sodium plutonium chloride (Na2PuCl5) [Cmcm] by r2SCAN+U => E_form -2.22 eV/atom
wurtzite manganese(II) oxide by r2SCAN+U => E_form -1.97 eV/atom [expt.: MnO (cubic, Fm-3m): formation enthalpy -385.1 kJ/mol (298 K)]
C10H23N2O2PS2 [P-1] by r2SCAN+rVV10 => E_form -0.30 eV/atom
La2Ga7Al [P-4m2] by r²SCAN => E_form -0.54 eV/atom
As2BiSe3Y6 [C2/m] by r2SCAN+rVV10 => E_form -1.84 eV/atom
lanthanum palladium bismuth arsenide (La2Pd4BiAs3) [P-4m2] by r²SCAN => E_form -0.91 eV/atom
yttrium iridium zinc silicide (Y2Ir3ZnSi4) [P-4m2] by r²SCAN => E_form -0.95 eV/atom
Ti-Ta-Nb compound Ti5TaNb2 [Cm] by r²SCAN => E_form 0.09 eV/atom
sodium yttrium iridium oxide (Na2YIrO6) [P21/c] by r²SCAN => E_form -1.83 eV/atom
Ca2Pd3CuSb4 [P-4m2] by r²SCAN => E_form -0.67 eV/atom
rubidium lead manganese bromide (RbPbMn2Br8) [P-3] by r2SCAN+U+rVV10 => E_form -1.14 eV/atom
Ba-Ag-Sn compound Ba2Ag3Sn6 [P-62m] by r²SCAN => E_form -0.30 eV/atom
Bi6MgO16S2 [C2] by r²SCAN => E_form -1.59 eV/atom
Sc8FeCu2 [C2/m] by r²SCAN => E_form -0.11 eV/atom
La2MgTe4 [I-42d] by r2SCAN+rVV10 => E_form -1.55 eV/atom
KNaPuBr6 [P-31c] by r2SCAN+U => E_form -1.75 eV/atom
CoGeNiO4 [P4122] by r2SCAN+U => E_form -1.60 eV/atom
cerium palladium germanide (CePdGe) [Pnma] by r²SCAN => E_form -0.99 eV/atom
cesium mercury chromium bromide (CsHgCrBr6) [P312] by r2SCAN+U+rVV10 => E_form -1.04 eV/atom
Hf-Ni-Rh-Cu compound HfNiRhCu [Pmmm] by r²SCAN => E_form -0.56 eV/atom
Ni5Pt [Amm2] by r²SCAN => E_form 0.02 eV/atom
barium indium molybdenum fluoride (BaInMoF6) [P-3] by r2SCAN+U => E_form -3.00 eV/atom
Fe-Ga compound Fe5Ga [C2/m] by r²SCAN => E_form -0.09 eV/atom
calcium rhodium indium boride (Ca2Rh5InB2) [P4/mbm] by r²SCAN => E_form -0.65 eV/atom
Sr3In2Ga9 [Immm] by r²SCAN => E_form -0.40 eV/atom
Cs2SSe2V [C2/m] by r2SCAN+rVV10 => E_form -1.35 eV/atom
potassium lead uranium sulfide (K3Pb2US6) [C2/m] by r2SCAN+rVV10 => E_form -1.36 eV/atom
ScTiSbO6 [P-31c] by r²SCAN => E_form -2.75 eV/atom
lanthanum ruthenium germanide (LaRuGe) [P4/nmm] by r²SCAN => E_form -0.74 eV/atom
Zr-Cu-Al compound ZrCu7Al5 [Imm2] by r²SCAN => E_form -0.33 eV/atom
rubidium radium bromide (Rb2Ra3Br8) [C2/m] by r2SCAN+rVV10 => E_form -2.21 eV/atom
magnesium iridium zinc silicide (MgIrZnSi) [P-3m1] by r²SCAN => E_form -0.55 eV/atom